H-terminated Si(110) (one H per top Si atom) with 9.6 H per nm² replaced by Cl, removal of one surface atom as SiCl2(g), 1.25 nm² cell by rev-vdW-DF2//r²SCAN+rVV10 (remark: not checked against measurements; an upper bound) => minimum removal energy over the sites sampled, any ligands coming from the surface 2.68 eV
Al(110) surface carrying 26.7 adsorbed hydrogen atoms per nm², with no termination before adsorption, removal of one surface atom as AlH3(g), 0.90 nm² cell by rev-vdW-DF2//r²SCAN+rVV10 (remark: not checked against measurements; a rebuilt layer, which a real surface needn't reach; an upper bound) => minimum removal energy over the sites sampled, any ligands coming from the surface 1.91 eV
initially bare a-Al2O3 after replacement of 7.2 O/nm² with Cl (2 Cl per O replaced), removal of one surface atom as AlCl3(g), 1.11 nm² cell by r²SCAN+rVV10 (remark: not checked against measurements; a rebuilt layer, which a real surface needn't reach; an upper bound; one patch of a glass that a learned potential made) => minimum removal energy over the sites sampled, any ligands coming from the surface 1.00 eV
bare buckled-dimer Ge(100), p(2×2) cell, following bromine adsorption to 7.8 × 10¹⁴ cm⁻², removal of one surface atom as GeBr4(g), 1.28 nm² cell by rev-vdW-DF2//r²SCAN+rVV10 (remark: not checked against measurements; a rebuilt layer, which a real surface needn't reach; an upper bound) => minimum removal energy over the sites sampled, any ligands coming from the surface 2.46 eV
initially bare TiN(100), after adsorbing 22.4 O per nm², removal of one surface atom as Ti(g), 0.71 nm² cell by rev-vdW-DF2//r²SCAN+rVV10 (remark: not checked against measurements; a rebuilt layer, which a real surface needn't reach; an upper bound; the slab may be too thin) => minimum removal energy over the sites sampled, any ligands coming from the surface 10.23 eV
clean C(100)-(2×1) surface of diamond, with symmetric dimers, after uptake of 4.0 F atoms/nm², removal of one surface atom as CF2(g), 1.01 nm² cell by RPBE//r²SCAN+rVV10 (remark: not checked against measurements; an upper bound; its electronic state is in doubt; r2SCAN+rVV10's magnetism here may be an artefact) => minimum removal energy over the sites sampled, any ligands coming from the surface 7.35 eV
initially clean bixbyite Y2O3(111) after adsorption of 1.5 HCl/nm², removal of one surface atom as H2O(g), 1.94 nm² cell by rev-vdW-DF2//r²SCAN+rVV10 (remark: not checked against measurements; an upper bound) => minimum removal energy over the sites sampled, any ligands coming from the surface 3.21 eV
(101) surface of anatase TiO2, initially clean, following adsorption of 7.8 HBr nm⁻², removal of one surface atom as TiBr4(g), 1.16 nm² cell by r²SCAN+rVV10 (remark: not checked against measurements; a rebuilt layer, which a real surface needn't reach; an upper bound) => minimum removal energy over the sites sampled, any ligands coming from the surface 3.22 eV
initially bare Cu(111), after adsorbing 27.3 F per nm², removal of one surface atom as CuF(g), 0.66 nm² cell by r²SCAN+rVV10 (remark: not checked against measurements; a rebuilt layer, which a real surface needn't reach; an upper bound) => minimum removal energy over the sites sampled, any ligands coming from the surface 3.75 eV
OH-terminated a-InGaZnO4 (rearranged) after substitution of Br for 6.9 OH per nm², removal of one surface atom as InBr3(g), 1.16 nm² cell by r²SCAN+rVV10 (remark: not checked against measurements; a rebuilt layer, which a real surface needn't reach; an upper bound; one patch of a glass that a learned potential made) => minimum removal energy over the sites sampled, any ligands coming from the surface 4.15 eV
AlN(0001) with a mixed termination of 75% Al–NH2 and 25% Al–NH3, after Br replaces 3.0 × 10¹⁴ NH2 per cm², removal of one surface atom as AlBr3(g), 1.00 nm² cell by r²SCAN+rVV10 (remark: not checked against measurements; a rebuilt layer, which a real surface needn't reach; an upper bound; the polar slab has an unscreened field) => minimum removal energy over the sites sampled, any ligands coming from the surface 5.99 eV
Ru(10-10) surface carrying 8.7 adsorbed oxygen atoms per nm², with no termination before adsorption, removal of one surface atom as Ru(g), 0.92 nm² cell by rev-vdW-DF2//r²SCAN+rVV10 (remark: not checked against measurements; an upper bound; r2SCAN+rVV10's magnetism here may be an artefact) => minimum removal energy over the sites sampled, any ligands coming from the surface 8.41 eV
InP(110) slab, initially bare, with F surface coverage of 2.7 atoms per square nanometre, removal of one surface atom as In(g), 1.47 nm² cell by RPBE//r²SCAN+rVV10 (remark: not checked against measurements; a rebuilt layer, which a real surface needn't reach; an upper bound) => minimum removal energy over the sites sampled, any ligands coming from the surface 3.50 eV
Pt(111) surface carrying 3.7 adsorbed oxygen atoms per nm², with no termination before adsorption, removal of one surface atom as PtO2(g), 0.80 nm² cell by r²SCAN+rVV10 (remark: not checked against measurements; an upper bound) => minimum removal energy over the sites sampled, any ligands coming from the surface 5.64 eV
rearranged form of bare β-Si3N4(0001), after replacing 2.7 N per nm² by 3 F each, removal of one surface atom as SiF4(g), 1.50 nm² cell by r²SCAN+rVV10 (remark: not checked against measurements; a rebuilt layer, which a real surface needn't reach; an upper bound; this coverage is unstable against its neighbours, or a lower structure was missed) => minimum removal energy over the sites sampled, any ligands coming from the surface 5.67 eV
rearranged, initially bare monoclinic HfO2(001) surface at an adsorbed HF coverage of 11.4 nm⁻², removal of one surface atom as H2O(g), 1.05 nm² cell by rev-vdW-DF2//r²SCAN+rVV10 (remark: not checked against measurements; a rebuilt layer, which a real surface needn't reach; an upper bound) => minimum removal energy over the sites sampled, any ligands coming from the surface 0.82 eV